According to PBEsol, LaSb2O4I in P4/mmm has a theoretical minimum direct band gap of 1.323 eV.

According to r2SCAN, ordered Ge0.5Si0.5C in P-4m2 (under 4 GPa pressure) has an atomic volume of 10.9 Å^3/atom.

According to GW (G0W0 from r2SCAN), Sr6HfO8 in Fm-3m has a theoretical bandgap energy of 5.32 eV.

According to r2SCAN, M-type lutetium tantalate has an E_form of -3.52 eV per atom.

According to HSE06, In2Ga2Sb3As in P3m1 (+3% biaxial strain in the (0001) plane) has a theoretical bandgap energy of 0.00 eV.

According to HISS, Mn2C in Pnnm (remark: doubtful) has a magnetic moment of 2.07 Bohr magnetons per atom.

According to HSE06, Sr3W2O9 in R-3m has an E_form of -2.68 eV per atom.

According to PBEsol, ordered Hg0.25Zn0.75S0.5Se0.5 in Pm has a theoretical bandgap energy of 0.77 eV.